DFT results

## orthorhombic AgMg5Ba6 [Cmmm]
r²SCAN results
EFG Vzz (Ag): 2.26 ×10²¹ V/m²
ηQ(Ag): 0.67

## tetragonal SnLa4Se3 [I4/mmm]
r²SCAN+rVV10 results
bulk modulus B: 66 GPa

## trigonal V2FeAg2RbO8 [P-3]
r²SCAN+U results
net magnetization: 0.00 μ_B/atom

## MnP2O7 [P-1]
r²SCAN+U results
net magnetization: 0.00 μ_B/atom

## Sr2Mg3Zn4 [Cmce]
r²SCAN results
absorption cross section per unit volume of a small sphere in water from 400 to 700 nm: 22 μm²/μm³
absorption cross section per unit volume of a small sphere in water from 700 to 1350 nm: 3.4 μm²/μm³

## CrMn2SbN [P4/mmm]
r²SCAN results
remark: metallic, and in good metals electrons carry most of the heat
Pugh's ratio B/G: 1.72
longitudinal wave speed cL: 4.89 km/s
transverse wave speed cT: 2.80 km/s
mean acoustic wave velocity: 3.11 km/s
θD: 380 K
minimum lattice thermal conductivity κ_min: 0.98 W/(m·K)

## rhombohedral CdMgS2 [R3m]
r²SCAN results
shear elastic modulus: 18.9 GPa
tensile modulus: 51.2 GPa
Poisson coefficient: 0.36
ρ_calc: 3.47 g/cc
bulk modulus (K): 59.8 GPa
elastic anisotropy (universal index): 1.3

## Ti8CuBi2 [C2/m]
r²SCAN results
EFG Vzz (Cu): -6.10 ×10²¹ V/m²
ηQ(Cu): 0.78
abs(CQ) for Cu: 32.4 MHz
frequency of the uppermost Cu NQR line: 17.8 MHz
EFG Vzz (Bi): 8.37 ×10²¹ V/m²
ηQ(Bi): 0.41

## Sc2TaRu3 [Cmmm]
r²SCAN results
imaginary dielectric function ε2 (interband only) at 0.5 eV: 25
imaginary dielectric function ε2 (interband only) at 0.75 eV: 18
imaginary dielectric function ε2 (interband only) at 1 eV: 7.4
imaginary dielectric function ε2 (interband only) at 1.25 eV: 10
imaginary dielectric function ε2 (interband only) at 1.5 eV: 19
imaginary dielectric function ε2 (interband only) at 2 eV: 23

## monoclinic Al3YN4 [Cm]
r²SCAN results
stiffness coefficient c11: 262 GPa
stiffness coefficient c12: 107 GPa
stiffness coefficient c13: 121 GPa
stiffness coefficient c22: 299 GPa
stiffness coefficient c23: 109 GPa
stiffness coefficient c33: 282 GPa

## tetragonal Zn2LaSr [P4/mmm]
r²SCAN results
Fermi-level DOS projected onto Sr 4d orbitals (per eV per Sr atom): 0.61
Fermi-level DOS projected onto La 5d orbitals (per eV per La atom): 1.02
Fermi-level DOS projected onto La 4f orbitals (per eV per La atom): 0.15
Fermi-level DOS projected onto Zn 3d orbitals (per eV per Zn atom): 0.008

## orthorhombic GaPtYb [Pnma]
r²SCAN results
ε′(633 nm): -5.0
imaginary permittivity ε″ at 633 nm: 11